DFT results

amorphous InGaZnO4 of low density (5.24 g/cm³), O atom (neighbours Zn at 1.92 Å (which has 4 O), In at 2.07 Å (4 O), In at 2.12 Å (4 O); 1.87 Å from the defect) at an O vacancy (charge +2; the missing O was bonded to 1 In, 1 Ga and 1 Zn; nearest metals Zn at 1.8 Å, In at 2.3 Å, Ga at 2.5 Å, Ga at 3.5 Å and In at 4.0 Å), 1 eV broadening, energy scale calibrated to ZnO's measured peak; LAK with a full core hole on r2SCAN geometries (remark: not checked against measurements; a learned potential made the glass; includes a lasting rearrangement of the glass); peak absorption cross section at the oxygen K edge (1st peak out of 3): 1.16 Mb; absolute height of the 2nd of 3 peaks in the oxygen K-edge absorption spectrum: 0.76 Mb; O K-edge absorption cross section at the 3rd of 3 peaks: 0.46 Mb